According to r²SCAN, a neutral Bi monovacancy (site 2 of 2) in ZrPd₁₂Bi₃ (space group P4/mmm) (calculated in a cell of 32 atoms) has an avg. 1NN radial relaxation around the defect (+ outward, − inward) of -0.067 angstrom and a max. displacement of host atoms of 0.217 angstrom.

At the HSE06 level, a neutral In-on-Al antisite (site 1 of 4) in ordered In₀.₂₅Al₀.₇₅P (space group P-4m2) (calculated in a cell of 32 atoms) shows an avg. 1NN radial relaxation around the defect (+ outward, − inward) of 0.137 angstrom and a max. displacement of host atoms of 0.140 angstrom.

According to r²SCAN, a neutral Ca monovacancy (site 1 of 2) in Ca₃Pd₂As₄ (space group C2/m) (calculated in a cell of 36 atoms) has an avg. 1NN radial relaxation around the defect (+ outward, − inward) of -0.019 angstrom and a max. displacement of host atoms of 0.122 angstrom.

According to r²SCAN, a neutral Sn monovacancy (next to 1 Ge and 3 Si) in ordered Sn₀.₁₈₇₅Ge₀.₁₈₇₅Si₀.₆₂₅ (space group Cm) (calculated in a cell of 32 atoms) has an avg. 1NN radial relaxation around the defect (+ outward, − inward) of -0.145 angstrom and a max. displacement of host atoms of 0.272 angstrom.

At the r²SCAN level, a neutral La monovacancy in La₄Pt (space group I4/m) (calculated in a cell of 25 atoms) shows an avg. 1NN radial relaxation around the defect (+ outward, − inward) of -0.022 angstrom and a max. displacement of host atoms of 0.691 angstrom.

According to r²SCAN, a neutral Cd vacancy (site 3 of 5) in Cd5Zn3S7Se (space group P3m1) (48-atom cell) has an avg. 1NN radial relaxation around the defect (+ outward, − inward) of -0.182 angstrom and a max. displacement of host atoms of 0.198 angstrom.

According to r²SCAN, a neutral Au-on-In antisite in Au4In (space group C2/m) (30-atom cell) has an avg. 1NN radial relaxation around the defect (+ outward, − inward) of -0.007 angstrom and a max. displacement of host atoms of 0.026 angstrom.

At the PBEsol level, a neutral Ru-on-Cr antisite in CrRuFeGe (space group R3m) (32-atom cell) shows an avg. 1NN radial relaxation around the defect (+ outward, − inward) of 0.028 angstrom and a max. displacement of host atoms of 0.050 angstrom.

At the r²SCAN level, a neutral In vacancy in InGaBP3 (space group Cm) (36-atom cell) shows an avg. 1NN radial relaxation around the defect (+ outward, − inward) of -0.276 angstrom and a max. displacement of host atoms of 0.546 angstrom.

According to r²SCAN, a neutral C monovacancy (next to 2 Ta and 4 Zr) in Zr₂Ta₂WC₅ (space group C2/m) (calculated in a cell of 30 atoms) has an avg. 1NN radial relaxation around the defect (+ outward, − inward) of 0.073 angstrom and a max. displacement of host atoms of 0.160 angstrom.

At the r²SCAN level, a neutral Pt vacancy (next to 4 Ge) in NbPtGe (space group P21/m) (36-atom cell) shows an avg. 1NN radial relaxation around the defect (+ outward, − inward) of -0.252 angstrom and a max. displacement of host atoms of 0.308 angstrom.

At the r²SCAN level, a neutral S-on-Mg antisite in Mg2CrCo3S8 (space group R-3m) (28-atom cell) (remark: not the ground state) shows an avg. 1NN radial relaxation around the defect (+ outward, − inward) of 0.093 angstrom and a max. displacement of host atoms of 0.116 angstrom.

According to r²SCAN, a neutral Ti monovacancy (next to 8 Ti and 4 Zn) in Ti₆CuZn (space group P4/mmm) (calculated in a cell of 32 atoms) has an avg. 1NN radial relaxation around the defect (+ outward, − inward) of -0.027 angstrom and a max. displacement of host atoms of 0.056 angstrom.

At the r²SCAN level, a neutral Ga monovacancy (4-fold site) in Sr₂MgAg₄Ga₃ (space group P-4m2) (calculated in a cell of 30 atoms) shows an avg. 1NN radial relaxation around the defect (+ outward, − inward) of 0.118 angstrom and a max. displacement of host atoms of 0.143 angstrom.

At the r²SCAN level, a neutral Ge vacancy (site 2 of 2) in Ge3Si5 (space group P-4m2) (32-atom cell) shows an avg. 1NN radial relaxation around the defect (+ outward, − inward) of -0.176 angstrom and a max. displacement of host atoms of 0.194 angstrom.

At the HSE06 level, a neutral B monovacancy in K₃BP₂ (space group C2/c) (calculated in a cell of 24 atoms) shows an avg. 1NN radial relaxation around the defect (+ outward, − inward) of -0.681 angstrom and a max. displacement of host atoms of 0.690 angstrom.